Simulation summary

formula, space group, system, method, remark, result
GaAlN2, Pmc2_1, "neutral hydrogen at an interstitial site (H_i), 32-site supercell", HSE06@PBE, doubtful, theoretical largest spacing between adjacent energy levels near the Fermi level 1.958 eV
MgGeN2(11-20) slab, R3m, 8.0 Å thick film, PET-MAD-S 1.6 (machine-learned potential), -, surface energy per unit area 1.36 J/m²